Computed values

Q: What does r2SCAN give for the Sc-Nb-Mn compound Sc₃NbMn₈ (space group P1)?
A: The atomic volume is 16 A^3/atom.

Q: What does r2SCAN give for lanthanum nickel antimonide (La₃Ni₃Sb₄) (space group I4̄3d)?
A: The 400–700 nm absorption cross section per volume of a sphere in water in the small-particle limit is 11 μm²/μm³ and the 700–1350 nm absorption cross section per volume of a sphere in water in the small-particle limit is 7.0 μm²/μm³.